Simulation summary

| Formula | Symmetry | System | Method | Remark | Substitution energy [eV] |
|---|---|---|---|---|---|
| LuNbSe4 | P-6m2 | molybdenum dopant on a niobium site (MoNb), under -1% of biaxial strain in the (0001) plane, 1 in 4 | DFT-PBE | doubtful: it includes the strain energy of another functional's geometry | 0.76 |
| PbF2 | R-3m | selenium dopant on a fluorine site (SeF), under -3% of biaxial strain in the (111) plane, 1 in 16 | DFT-PBEsol | - | 5.71 |
| InN | F-43m | O substituting for N, 1 in 16 | SevenNet-l3i5 (machine-learned potential) | - | -2.74 |
| NiSi3P4 | Fmm2 | thallium dopant on a silicon site (TlSi) (site 2 of 2), under +0.75% of biaxial strain in the (110) plane, 1 in 12 | DFT-PBE | doubtful: it includes the strain energy of another functional's geometry | 1.89 |
| LiSr3SbO6 | R-3c | zinc dopant on a lithium site (ZnLi), 1 in 4 | DFT-PBE | - | 3.45 |
| InGa2Al3N6 | P1 | Si substituting for Ga (site 2 of 2), 1 in 4 | DFT-PBE | - | -0.05 |
| GeSi6 | Cm | As substituting for Ge (site 2 of 2), 1 in 6 | AM05 | doubtful: it includes the strain energy of another functional's geometry | 0.48 |
| SiC | Imm2 | boron dopant on a carbon site (BC), under +2.25% of biaxial strain in the (110) plane, 1 in 16 | PET-OMAD-S (machine-learned potential) | - | 1.71 |
| GaAl4P5 | Cm | germanium dopant on an aluminum site (GeAl) (site 1 of 2), 1 in 12 | revPBE | doubtful: it includes the strain energy of another functional's geometry | 2.12 |
| In4AlSb5 | Cm | silicon dopant on an indium site (SiIn) (site 1 of 4), 1 in 12 | DFT (LDA) | doubtful: it includes the strain energy of another functional's geometry | 1.07 |
| Ti2NbN3 | P-3m1 | carbon dopant on a nitrogen site (CN) (next to 6 Ti), 1 in 12 | MACE-MPA-0 (machine-learned potential) | - | 1.48 |
| InGaTe2 | I4/mcm | zinc dopant on a gallium site (ZnGa), 1 in 8 | DFT-PBEsol | doubtful | 0.02 |